DFT results

## HfNi3 (I4/mmm)
r2SCAN, from the Fermi surface results
mean plasma energy ħω_p: 2.97 eV

## BSCl (0001) (P-3m1, No. 164)
r2SCAN+rVV10 results
ionization potential: 6.02 eV

## MgNaSF (001) (Pnma, No. 62)
r²SCAN results
ionization potential: 6.03 eV

## VAl3O6 (C2/c, No. 15)
r2SCAN+U results
formation energy: -3.15 eV atom⁻¹